Calculated properties

gaseous Me-amd⁺, singlet, rearranged, cation of: the neutral radical of the N,N'-dimethylacetamidinato ligand; r²SCAN-D4//ωB97X-D3(BJ); electronic energy of the triplet relative to the singlet 0.07 eV
gaseous Cu(OAc)2⁺, singlet, cation of: bis(acetato)copper; r²SCAN-D4//ωB97X-D3(BJ); electronic energy of the triplet relative to the singlet 1.33 eV
gaseous HfHF2⁻, singlet, anion of: difluorohydridohafnium; B2GP-PLYP-D3(BJ)//ωB97X-D3(BJ); electronic energy of the triplet relative to the singlet 0.64 eV
gaseous Si(SiH3)2, name: bis(silyl)silicon; r²SCAN-D4//ωB97X-D3(BJ); electronic energy of the triplet relative to the singlet 0.11 eV
gaseous Ir(NMe2)2⁻, singlet, anion of: bis(dimethylamido)iridium; r²SCAN-D4//ωB97X-D3(BJ); electronic energy of the triplet relative to the singlet 0.53 eV
gaseous HfCp(NH2), name: amido(cyclopentadienyl)hafnium; PBE0-D3(BJ)//ωB97X-D3(BJ); electronic energy of the triplet relative to the singlet 0.09 eV
gaseous OsO2Cl⁺, singlet, cation of: chlorodioxoosmium; ωB97M-V//ωB97X-D3(BJ); electronic energy of the triplet relative to the singlet 0.54 eV
gaseous ZrOF⁻, singlet, anion of: fluorooxozirconium; ωB97M-V//ωB97X-D3(BJ); electronic energy of the triplet relative to the singlet 0.56 eV
gaseous HfCp(NMe2), name: (cyclopentadienyl)(dimethylamido)hafnium; B2GP-PLYP-D3(BJ)//ωB97X-D3(BJ); electronic energy of the triplet relative to the singlet 0.16 eV
gaseous Rh(NH2)(OAc)2, name: bis(acetato)(amido)rhodium; ωB97M-V//ωB97X-D3(BJ); electronic energy of the triplet relative to the singlet 0.33 eV
gaseous HfMe⁺, singlet, cation of: methylhafnium; ωB97M-V//ωB97X-D3(BJ) (remark: spin-contaminated); electronic energy of the triplet relative to the singlet 0.41 eV
gaseous CBrI, name: bromoiodomethylene; PBE0-D3(BJ)//ωB97X-D3(BJ); electronic energy of the triplet relative to the singlet 0.33 eV
gaseous ScMe2⁻, singlet, anion of: dimethylscandium; PBE0-D3(BJ)//ωB97X-D3(BJ); electronic energy of the triplet relative to the singlet 0.26 eV
gaseous Rh(PF3)2⁺, singlet, cation of: bis(trifluorophosphine)rhodium; r²SCAN-D4//ωB97X-D3(BJ); electronic energy of the triplet relative to the singlet 0.62 eV
gaseous Mo(MeCp)(CO)(NO), name: carbonyl(methylcyclopentadienyl)(nitrosyl)molybdenum; r²SCAN-D4//ωB97X-D3(BJ); electronic energy of the triplet relative to the singlet 0.26 eV
gaseous Ir(Me-amd), name: (N,N'-dimethylacetamidinato)iridium; PBE0-D3(BJ)//ωB97X-D3(BJ); electronic energy of the triplet relative to the singlet 0.31 eV
gaseous IrOF, name: fluorooxoiridium; r²SCAN-D4//ωB97X-D3(BJ); electronic energy of the triplet relative to the singlet 0.65 eV
gaseous Pt(O2CH)⁻, singlet, rearranged, anion of: (formato)platinum; r²SCAN-D4//ωB97X-D3(BJ); electronic energy of the triplet relative to the singlet 0.36 eV
gaseous ZrMeCl2⁻, singlet, anion of: dichloro(methyl)zirconium; B2GP-PLYP-D3(BJ)//ωB97X-D3(BJ) (remark: a ground state's spin is unsure); electronic energy of the triplet relative to the singlet 0.17 eV
gaseous Zr(NH2)2(NMe2)⁻, singlet, anion of: diamido(dimethylamido)zirconium; r²SCAN-D4//ωB97X-D3(BJ); electronic energy of the triplet relative to the singlet 0.38 eV
gaseous IrO2Cl2⁺, singlet, cation of: dichlorodioxoiridium; r²SCAN-D4//ωB97X-D3(BJ); electronic energy of the triplet relative to the singlet 0.16 eV
gaseous RuCl2Br2, name: dibromodichlororuthenium; PBE0-D3(BJ)//ωB97X-D3(BJ); electronic energy of the triplet relative to the singlet 0.16 eV; electronic energy of the quintet relative to the singlet 0.09 eV
gaseous ZrF2Cl⁻, singlet, anion of: chlorodifluorozirconium; ωB97M-V//ωB97X-D3(BJ); electronic energy of the triplet relative to the singlet 0.42 eV
gaseous NCl2⁺, singlet, cation of: nitrogen dichloride; PBE0-D3(BJ)//ωB97X-D3(BJ); electronic energy of the triplet relative to the singlet 0.36 eV